According to a mean-field microkinetic model on rev-vdW-DF2 (worse than guessing on published processes), thermal ALD of Ru on Ru(0001) using Ru(dmbd)(CO)₃ and H₂ (doses: 10 Pa for 2 s then 100 Pa for 10 s, with 5 s purges, dmbd: 2,3-dimethylbutadiene) (remark: this model missed its lab check; the model has no sink for the precursor's carbon, so any that stays limits growth; no growth of Ru, with solid C favoured; that may be false, as this functional puts deposition too far uphill) has a net Ru growth per cycle at 200 °C of 0.11 atoms/nm².